Ba₄Pt in R3̄m, no. 166 by r2SCAN+rVV10 => maximum local magnetic moment 0.14 μB, saturation magnetic polarisation Js 0.00 T, abs(P(EF)) 19 %
Sc₃Zr₅N in P3m1, no. 156 by r²SCAN (remark: the magnetic order is undecided) => maximum local magnetic moment 0.28 μB, saturation magnetic polarisation Js 0.09 T, abs(P(EF)) 22 %, energy of the lowest non-ferromagnetic order relative to the ferromagnetic state -1 meV per magnetic atom
Mg₄VO₅ in P3̄m1, no. 164 by r2SCAN+U => maximum local magnetic moment 2.18 μB, saturation magnetic polarisation Js 0.00 T, energy of the lowest non-ferromagnetic order relative to the ferromagnetic state -315 meV per magnetic atom
scacchite (MnCl₂) by r2SCAN+U+rVV10 => maximum local magnetic moment 4.50 μB, saturation magnetic polarisation Js 0.00 T, energy of the lowest non-ferromagnetic order relative to the ferromagnetic state -1 meV per magnetic atom
NiSnO₃ in R3̄, no. 148 by r2SCAN+rVV10 => maximum local magnetic moment 1.66 μB, saturation magnetic polarisation Js 0.00 T, energy of the lowest non-ferromagnetic order relative to the ferromagnetic state -4 meV per magnetic atom
ReMn₂B in Cmcm, no. 63 by r²SCAN => maximum local magnetic moment 2.56 μB, saturation magnetic polarisation Js 0.00 T, abs(P(EF)) 0.00 %, energy of the lowest non-ferromagnetic order relative to the ferromagnetic state -156 meV per magnetic atom
Ni5Ge4O13 in C2 by r2SCAN+U (remark: the magnetic order is undecided) => maximum local magnetic moment 1.68 μB, saturation magnetic polarisation Js 0.09 T, energy of the lowest non-ferromagnetic order relative to the ferromagnetic state -42.4 meV per magnetic atom
WFe₇Al₁₂Si₁₀ in R3, no. 146 by r²SCAN => maximum local magnetic moment 1.26 μB, saturation magnetic polarisation Js 0.17 T, abs(P(EF)) 100 %, energy of the lowest non-ferromagnetic order relative to the ferromagnetic state 8 meV per magnetic atom
V3Co2PN in P4/mmm by r²SCAN => maximum local magnetic moment 1.38 μB, saturation magnetic polarisation Js 0.56 T, abs(P(EF)) 7 %
inverse spinel NiAl₂O₄ in Imma, no. 74 by r2SCAN+U+rVV10 => maximum local magnetic moment 1.67 μB, saturation magnetic polarisation Js 0.00 T, energy of the lowest non-ferromagnetic order relative to the ferromagnetic state -7 meV per magnetic atom
MgFe₃Al₂Si₂N₈ in P4̄, no. 81 by r²SCAN (remark: the magnetic order is undecided) => maximum local magnetic moment 3.35 μB, saturation magnetic polarisation Js 0.27 T, abs(P(EF)) 100 %, energy of the lowest non-ferromagnetic order relative to the ferromagnetic state -282 meV per magnetic atom
Co₅Si₂B in I4/mcm, no. 140 by r²SCAN => maximum local magnetic moment 1.44 μB, saturation magnetic polarisation Js 0.76 T, abs(P(EF)) 34 %, energy of the lowest non-ferromagnetic order relative to the ferromagnetic state 48 meV per magnetic atom
FeAlBP₃O₁₂ in P6₃, no. 173 by r2SCAN+U => maximum local magnetic moment 3.99 μB, saturation magnetic polarisation Js 0.00 T, energy of the lowest non-ferromagnetic order relative to the ferromagnetic state -8 meV per magnetic atom
TaNbO₃F₃ in Cc, no. 9 by r²SCAN => maximum local magnetic moment 0.26 μB, saturation magnetic polarisation Js 0.00 T, abs(P(EF)) 0.00 %, energy of the lowest non-ferromagnetic order relative to the ferromagnetic state -7 meV per magnetic atom
Ca₃La₃In₂ in R3̄m, no. 166 by r²SCAN => maximum local magnetic moment 0.25 μB, saturation magnetic polarisation Js 0.00 T, abs(P(EF)) 0.00 %, energy of the lowest non-ferromagnetic order relative to the ferromagnetic state -4 meV per magnetic atom
Cu₁₁CoIn₄S₁₆ in P4̄, no. 81 by r2SCAN+rVV10 => maximum local magnetic moment 2.19 μB, saturation magnetic polarisation Js 0.00 T, abs(P(EF)) 0.00 %, energy of the lowest non-ferromagnetic order relative to the ferromagnetic state -9 meV per magnetic atom